First-principles data

hexagonal YRu$_{3}$AlSn (P$\bar{6}$m2, No. 187) by r2SCAN => density of states within about 0.4 eV of the Fermi energy 1.077 states/eV per atom
trigonal LaSc$_{3}$Al$_{8}$ (P3m1, No. 156), Hf dopant on a Sc site (next to 12 Al, 1 La and 3 Sc), 1 in 9 by r2SCAN-L => density of states within about 0.4 eV of the Fermi energy 0.557 states/eV per atom
Fe2Pd4Ni5 (C2/m) by r2SCAN => density of states within about 0.4 eV of the Fermi energy 0.765 states/eV per atom, electron spin polarization in an energy window around E$_{F}$ -62.99 %, largest on-site spin moment 3.280 μ_B
monoclinic Y$_{3}$Ag$_{3}$Ga$_{8}$ (C2/m, No. 12), Zr dopant on an Y site (17-fold site), 1 in 6 by r2SCAN-L => density of states within about 0.4 eV of the Fermi energy 0.332 states/eV per atom
SnPtS3Te (Cm) by HSEsol => density of states within about 0.4 eV of the Fermi energy 0.085 states/eV per atom
tetragonal Cu$_{2}$InFeSe$_{4}$ (I$\bar{4}$2m, No. 121), Ag dopant on a Cu site, 1 in 8 by PBEsol => density of states within about 0.4 eV of the Fermi energy 0.502 states/eV per atom, electron spin polarization in an energy window around E$_{F}$ -14.96 %, total magnetic moment per cell 16 μ_B, largest on-site spin moment 3.125 μ_B
rhombohedral NiAuCu$_{2}$Zn$_{4}$ (R$\bar{3}$m, No. 166), neutral Au-site vacancy, 32-atom cell by SG4 => density of states within about 0.4 eV of the Fermi energy 0.311 states/eV per atom
tetragonal V$_{3}$Sn (P4/mmm, No. 123), neutral vanadium-site vacancy (site 1 of 2), 32-atom cell by r2SCAN+SOC => density of states within about 0.4 eV of the Fermi energy 0.902 states/eV per atom
Fe2CoGe (F-43m) by OFR2 => density of states within about 0.4 eV of the Fermi energy 0.539 states/eV per atom, electron spin polarization in an energy window around E$_{F}$ 11.43 %, largest on-site spin moment 2.656 μ_B
trigonal TiPtSe$_{3}$Te (P3m1, No. 156), neutral interstitial H atom, 24-atom cell by rVV10 => density of states within about 0.4 eV of the Fermi energy 0.551 states/eV per atom
trigonal CoIn$_{8}$ (P31m, No. 157) by HSE06 => density of states within about 0.4 eV of the Fermi energy 0.378 states/eV per atom
SrNi4In2 (I4/mcm) by HSE06 => density of states within about 0.4 eV of the Fermi energy 0.540 states/eV per atom
orthorhombic Ag$_{6}$Cu$_{5}$Al (Amm2, No. 38), neutral interstitial B atom, 36-atom cell by PBEsol => density of states within about 0.4 eV of the Fermi energy 0.306 states/eV per atom
monoclinic Ga$_{8}$AsP$_{3}$Sb$_{4}$ (C2/m, No. 12) by r2SCAN => density of states within about 0.4 eV of the Fermi energy 0.387 states/eV per atom, alloy formation enthalpy from the C2/m parent compounds Ga$_{2}$PSb and Ga$_{2}$AsSb 3.357 meV atom⁻¹
tetragonal Sr$_{2}$Mg$_{4}$SnGe$_{3}$ (P$\bar{4}$m2, No. 115) by HSE06 => density of states within about 0.4 eV of the Fermi energy 0.177 states/eV per atom
orthorhombic Nb$_{6}$Mn$_{5}$Ru (Immm, No. 71), neutral Nb-site vacancy (next to 6 Mn, 6 Nb and 2 Ru), 24-atom cell by HSEsol => density of states within about 0.4 eV of the Fermi energy 0.313 states/eV per atom
orthorhombic Ti$_{3}$Ir$_{2}$PdZnIn$_{2}$ (Amm2, No. 38) by PBEsol => density of states within about 0.4 eV of the Fermi energy 0.640 states/eV per atom
rhombohedral Ti$_{3}$W$_{3}$Al$_{2}$ (R32, No. 155), Cr dopant on a W site, 1 in 12 by BLYP => density of states within about 0.4 eV of the Fermi energy 1.094 states/eV per atom
hexagonal MgLaSn (P6$_{3}$/mmc, No. 194), neutral Mg on the Sn site, 36-atom cell by HSE06 => density of states within about 0.4 eV of the Fermi energy 0.444 states/eV per atom
tetragonal Ba$_{2}$Ag$_{3}$GaAl$_{4}$ (P$\bar{4}$m2, No. 115), Cu dopant on an Ag site (5-fold site), 16.7% Cu by rev-vdW-DF2 (remark: doubtful: this method may have relaxed the cell to another structure than the given one) => density of states within about 0.4 eV of the Fermi energy 0.572 states/eV per atom
Ca5Y3S8 (R-3m), Pb substituting for Ca (site 1 of 3), 1 in 10 by r2SCAN+SOC => density of states within about 0.4 eV of the Fermi energy 0.296 states/eV per atom
MnNi6Ga (P4/mmm) by PBEsol => density of states within about 0.4 eV of the Fermi energy 1.056 states/eV per atom, electron spin polarization in an energy window around E$_{F}$ 3.68 %, largest on-site spin moment 3.006 μ_B
tetragonal Ba$_{2}$CuZn$_{3}$Sn$_{4}$ (P$\bar{4}$m2, No. 115), neutral interstitial He atom, 30-atom cell by GAM => density of states within about 0.4 eV of the Fermi energy 0.317 states/eV per atom
tetragonal Sc$_{4}$AsTe$_{3}$ (I4/mmm, No. 139), I dopant on a Te site (site 1 of 2), 1 in 12 by LDA => density of states within about 0.4 eV of the Fermi energy 0.682 states/eV per atom